First-principles data

Q: What does r²SCAN+U give for In$_2$Fe$_2$Bi$_2$O$_9$ in Pbam?
A: The net magnetic moment is 0.0 μB/atom.

Task: estimate the r²SCAN+U result for NiAs$_2$O$_4$ in P4$_2$/mbc.
Answer: net magnetic moment 0.0 μB/atom